Simulation summary

| compound | symmetry | system | method | remark | result |
|---|---|---|---|---|---|
| rock-salt TiC | - | - | optB88-vdW | - | electronic DOS in a window of about ±0.2 eV centered on the Fermi energy 0.146 states/eV per atom |
| Y2C | R-3m | biaxial ε∥ = -3%, (0001) plane | r2SCAN | - | electronic DOS in a window of about ±0.2 eV centered on the Fermi energy 0.738 states/eV per atom; average Fermi velocity 2.648 10⁵ m/s; intraband plasma frequency ωp (isotropic average) 2.750 eV; bare in-plane plasma frequency ωp,ab 3.106 eV; intraband plasma energy for polarisation parallel to the c axis 1.841 eV; direction-averaged resistivity scaling figure of merit (ρ0λ) 18.53 10⁻¹⁶ Ω m² |
| RhO2 | P4_2/mnm | biaxial ε∥ = -4.5%, (110) plane | PBEsol | - | electronic DOS in a window of about ±0.2 eV centered on the Fermi energy 0.536 states/eV per atom; intraband plasma frequency ωp (isotropic average) 3.743 eV; direction-averaged resistivity scaling figure of merit (ρ0λ) 11.22 10⁻¹⁶ Ω m²; strain energy 96.11 meV per atom; half-trace of the in-plane stress tensor (compression negative) -36.52 GPa |
| TiPtCoAl | P4mm | - | LDA (VWN) | - | electronic DOS in a window of about ±0.2 eV centered on the Fermi energy 0.871 states/eV per atom; average Fermi velocity 2.800 10⁵ m/s |
| fluorite-type AuIn2 | - | biaxial ε∥ = +2%, (111) plane | WC+SOC | - | electronic DOS in a window of about ±0.2 eV centered on the Fermi energy 0.355 states/eV per atom; average Fermi velocity 10.92 10⁵ m/s |
| HfVNbN3 | I4mm | - | PBEsol | not the ground state; doubtful | electronic DOS in a window of about ±0.2 eV centered on the Fermi energy 0.548 states/eV per atom |
| Li2RhGa | F-43m | in the Li2AuGa lattice | optB88-vdW | - | electronic DOS in a window of about ±0.2 eV centered on the Fermi energy 0.376 states/eV per atom; average Fermi velocity 6.923 10⁵ m/s |
| TiNi2B | Fm-3m | - | PBEsol | - | electronic DOS in a window of about ±0.2 eV centered on the Fermi energy 0.718 states/eV per atom; average Fermi velocity 2.567 10⁵ m/s |